At the r2SCAN with HSE06 band edges level, VB2 on 3C-SiC(110) (remark: this method failed its lab check) shows an electron Schottky barrier of 0.63 eV and a hole Schottky barrier of 1.59 eV.